Compound	Case	Method	Remark	Core-level O 1s binding energy (from the vacuum level of the adsorbate-free surface, calibrated to one measured line) [eV]	Core-level O 1s binding-energy shift (relative to the substrate's own line) [eV]	Initial-state part of the O 1s shift (relative to the substrate's own line) [eV]	Final-state (screening) part of the O 1s shift (relative to the substrate's own line) [eV]
amorphous SiO2 with a surface OH density of 4.1 nm⁻²	surface O atom (bonded to Si; accepting an H bond from N, accepting an H bond from O; 0.4 Å below the adsorbate-free surface's top heavy atom) beside reacted HNMe2 (turned into C2H8N (with H from the slab, with no bond to the surface)), coverage 0.69 per nm²	r²SCAN ΔSCF on r²SCAN+rVV10 geometries	its lab check passed, but had no case like this; one small patch, and a learned potential made the glass; the surface is metastable, as it has a lower form; other products may be lower	536.13	-2.08	-1.81	-0.27